Simulation summary

Cu3GeO2(PO4)2 [P21/m] (at 600 K) was studied in DFT (r2SCAN), where its median lifetime (heat carriers) equals 2.4 ps.

Within DFT (r2SCAN), 197Au Mössbauer spectroscopy of K2Au(HF2)F4 [P-1] is found to have a quadrupole splitting (Au) of -2.42 mm/s, a field gradient Vzz (Au) of -22.6 ×10²¹ V/m² and a field gradient's asymmetry (Au) of 0.18.

Within DFT (r2SCAN), a neutral Ni vacancy in Co2NiIrAl4 [R-3m] (Ni-rich) (remark: ends as Co on Ni's site beside a vacancy of Co) is found to have a change of net moment of 1.8 μB.

An O interstitial (O_i) in RbZn(HSeO3)2Cl [P2/c] was studied in r²SCAN with HSE06 band edges, where its transition level above valence band (+2/+1) equals 0.88 eV.

Ba2RhRuO6 [C2/m] was studied in DFT (r2SCAN), where its Curie temperature equals 133 K, its mean field temperature equals 171 K, its Curie Weiss temperature equals 171 K, its spin wave stiffness equals 127 meV Å² and its exchange stiffness equals 1.2 pJ/m.

Within DFT (r2SCAN), LaAgAuSi2 [I-4m2] is found to have a field gradient Vzz (Au) of -11.3 ×10²¹ V/m², a field gradient's asymmetry (Au) of 0.00, a quadrupole coupling size (Au) of 149 MHz, a highest NQR line (Au) of 74.7 MHz and a field gradient's asymmetry (Si) of 0.74.

Cs3Au2Br [P4/mmm] was studied in DFT (r2SCAN), where its field gradient Vzz (Au) equals 0.189 ×10²¹ V/m², its field gradient's asymmetry (Au) equals 0.00, its quadrupole coupling size (Au) equals 2.50 MHz and its highest NQR line (Au) equals 1.25 MHz.

SrPt [P63/mmc] was studied in DFT (r2SCAN), where its field gradient Vzz (Pt) equals -37.7 ×10²¹ V/m² and its field gradient's asymmetry (Pt) equals 0.00.